DFT results

NaMgP (space group #129) / PET-MAD-S 1.6 (machine-learned potential) / heat of formation: -0.77 eV/atom
Cs$_{2}$AuH$_{5}$ (space group #107) / PET-OMAD-S (machine-learned potential) / heat of formation: -0.21 eV/atom
SiAsH (space group P3m1) / r2SCAN+D3(BJ) / heat of formation: -0.03 eV/atom
SnSe (space group #156) / optB88-vdW (remark: doubtful: it relaxed to a cell whose proportions differ from the given one's by over 8%) / heat of formation: -0.45 eV/atom [experiment: SnSe (Pnma): formation enthalpy -88.7 kJ/mol (298.15 K)]
HfRuGa$_{5}$ (space group #123) / r2SCAN+rVV10 / heat of formation: -0.41 eV/atom
Ta2IrAl3 (space group P63/mmc) / DFT (PBEsol) / heat of formation: -0.56 eV/atom
V$_{4}$GeSn$_{3}$ (space group #38) / MACE-MPA-0 (machine-learned potential) / heat of formation: 0.31 eV/atom
ScRhZn3Cd (space group R3m) / r2SCAN meta-GGA / heat of formation: -0.39 eV/atom
Na$_{2}$ThAs$_{2}$ (space group #164) / r2SCAN+SOC / heat of formation: -1.06 eV/atom
Ge5STe4 (space group R-3m) / DFT (PBEsol) / heat of formation: -0.11 eV/atom
ScFeO3 (space group R-3c) / HSE06 hybrid DFT (remark: doubtful: it includes the strain energy of another functional's geometry) / heat of formation: -2.56 eV/atom
LiMgAs (space group #216) / rSCAN / heat of formation: -0.89 eV/atom